MoO2Br2* → MoO2Br* + Br* on Mo(110) precovered with 3.6 C2H5/nm², 1.12 nm² surface supercell by rev-vdW-DF2 (remark: the saddle has no imaginary mode on a rigid slab; the layer rearranges into a higher form than its reference, and a lower one may exist) => transition-state Mo–Br bond length for the bond being broken 3.94 Å, q_ads(TS), net Bader charge -2.22 e
bixbyite In2O3 (space group Ia-3), Be on In's site, charge 0, spin 1/2, on the In site with 6 O at a mean 2.19 Å, about C1 symmetry, nucleus: In with 6 O at 2.14 to 2.28 Å, 2.25 Å from the atom with the most spin by PBEsol on HSE06 geometries (remark: a lower, rearranged state exists; the isotropic part lacks core polarization) => ¹¹⁵In isotropic hyperfine constant -75.1 MHz, ¹¹⁵In anisotropic HF coupling A_aniso (A∥ = A_iso + 2A_aniso) -1.58 MHz
Ga-Zn-O in the amorphous phase (Ga:Zn at. ratio 1:1), Zn atom (bonded to 4 O and 1 H; to 4 O without the defect; 2.11 Å from the defect) at interstitial H (charge -1; as H on metal; nearest metals Ga at 1.5 Å, Zn at 2.1 Å, Ga at 2.7 Å, Zn at 2.9 Å and Ga at 3.1 Å) by r2SCAN (remark: such values missed their lab check; a learned potential made the glass; usually not the lowest form at this charge; includes a lasting rearrangement of the glass) => C_Q (e²qQ/h) of ⁶⁷Zn -23.8 MHz, electric-field-gradient (EFG) asymmetry η 0.68
HfAl2O5 in non-crystalline form, reaction Hf-O + NH3 → Hf-NH2 + H-O of one molecule with one Hf-O bond, attack at Hf in 6-fold O coordination, leaving O attached to 1 Al and 1 Hf with a bond angle of 161°, at one 1.95 Å bond selected for a low-energy TS by r²SCAN on r²SCAN+rVV10 geometries (remark: the same calculation in r2SCAN+rVV10 missed its lab check on reaction energies; a learned potential made the glass; other bonds change too; the search is unsure in glasses with a metal; the attacked bond doesn't fully break; includes a lasting rearrangement of the glass) => reaction energy relative to the gas-phase molecule and the pristine glass (negative = exothermic) 0.52 eV
bare Ge(111), with adatoms and rest atoms (2×2), etch step CF3I(g) → CF3 (on 1 Ge) + I (on 1 Ge) (CF3I breaking its C-I bond), 1.66 nm² supercell by r²SCAN+rVV10 (remark: not checked against measurements) => pre-reaction adsorption energy (negative = favorable) -0.44 eV, reaction energy from separated reactants to product -2.07 eV
the reaction Al(iPr-amd)(CH3)2* → Al(iPr-amd)(CH3)* + CH3* on Al/Cu-terminated θ-CuAl2(101), iPr-amd: N,N'-diisopropylacetamidinate by RPBE//rev-vdW-DF2 (remark: an earlier saddle may be higher; no saddle was found on the path) => maximum energy along the proposed reaction path, relative to the gas-phase reactant 1.14 eV
iridium at the coincidence-lattice interface of copper (111) with the (0001) face of β-phase Si3N4, most stable interstitial site, 0.50 nm² per solute atom, 9:1 coincidence of surface unit cells, 0° in-plane rotation, strain in Si3N4 of -0.3% and -0.3% by r2SCAN (remark: not checked against measurements; an idealized interface, with no sites tried inside the Si3N4) => solute segregation energy, referenced to a substitutional site in bulk Cu (negative values favour segregation) 0.95 eV
bilayer of H-WSeTe (Se-W-Te from the bottom) in AbA BcB stacking, stacking written from the bottom layer up, anion sites capitalized by rev-vdW-DF2 (remark: not checked against measurements) => electrostatic potential difference (vacuum above minus vacuum below) 1198.9 mV, interlayer shear frequency ω_S in the rigid-layer model 15.2 cm^-1, interlayer breathing frequency ω_LB in the rigid-layer model 24.1 cm^-1
NbSi2 (space group P6_222), free-standing 1.18 nm diameter [2-1-10] nanowire, 36-atom Nb12Si24 repeat unit, axial transport at 300 K by PBEsol + non-self-consistent spin-orbit coupling on rescaled r²SCAN geometries (remark: not checked against measurements; partly reconstructed from the ideal cut; functionals differ widely on its moments; its moments gain little, and may vanish with more k-points; run without spin, though it may be magnetic) => conductance in the ballistic limit 2.01 G₀, ballistic conductance per unit cross-sectional area 0.143 ×10¹⁵ S/m², ballistic conductance per unit area normalised by its bulk value 0.398, conductivity ratio σ/σ_bulk assuming equal, constant relaxation times 0.162
Ru (space group P63/mmc), dissolved Sb by r2SCAN (remark: this method missed its lab check on differences between solutes) => equilibrium E_a for diffusion via vacancies, from the ground-state site 4.65 eV
hydroxylated wurtzite ZnO(0001), with 5.6 bridging OH per nm², surface O atom (bonded to Zn, and to Ti of the adsorbate; 0.6 Å above the adsorbate-free surface's top heavy atom) beside the adsorbed product of the step O-H* + Ti(OiPr)4 → O-Ti(OiPr)3* + iPrOH, coverage 0.92 per nm² by HSE06 ΔSCF on r²SCAN+rVV10 geometries (remark: its lab check passed, but had no case like this; the slab has an unscreened polarization field; the slab's own field lowers the top's lines by roughly 0.2 eV against the substrate's; the product may have lower forms) => O 1s binding energy (referenced to the vacuum level of the adsorbate-free surface, calibrated to one measured line) 532.58 eV, O 1s BE shift from the substrate signal -0.53 eV
pristine iridium (111) substrate, N atom (bonded to C and W, and to Ir of the surface) of intact adsorbed W(NtBu)2(NMe2)2, at a coverage of 0.63/nm² by PBEsol ΔSCF on r²SCAN+rVV10 geometries (remark: its lab check passed, but had no case like this) => N 1s binding energy (referenced to the Fermi level, calibrated to one measured line) 397.73 eV
C (space group Fd-3m), Rh on C's site, charge 0, spin 1/2, about C3v symmetry, nucleus: C with 3 C at 1.48 to 1.52 Å and 1 Rh at 1.83 Å, 3.09 Å from the atom with the most spin, mean of 3 alike by r²SCAN on HSE06 geometries => Voronoi atomic spin population ρ 0.029 electrons
In-Zn-O in the amorphous phase (In:Zn at. ratio 1:2), Zn atom (bonded to 4 O at 1.93 to 2.03 Å), non-defective cell, melt-quench realization 7 by r²SCAN with semicore states (remark: such values missed their lab check; a learned potential made the glass; the sign means little, as η is near 1) => C_Q (e²qQ/h) of ⁶⁷Zn -17.3 MHz
H2(ads) → 2 H(ads) on Al/Ir-terminated IrAl(110), N(CH3)2 precoverage 2.9 nm⁻², 1.02 nm² surface supercell by rev-vdW-DF2 (remark: this method missed its lab check on clean surfaces' barriers; the saddle is mainly another motion than the bond's breaking) => transition-state energy relative to the adsorbed reactant 0.24 eV, reverse barrier referenced to the products adsorbed separately 1.60 eV, saddle-point energy with respect to the gaseous reactant 0.16 eV
clean α-quartz SiO2(0001) terminated with Si–O–Si bridges, reaction H2 → H* + H* (dissociative adsorption), 1.44 nm² surface cell by rev-vdW-DF2//r²SCAN+rVV10 (remark: r2SCAN+rVV10 missed its lab check on barriers; another bond may react more easily; may be largely strain) => ΔE‡ relative to the adsorbed reactants 3.18 eV, E_TS relative to the separated reactants 3.13 eV, E_a (reverse) 0.75 eV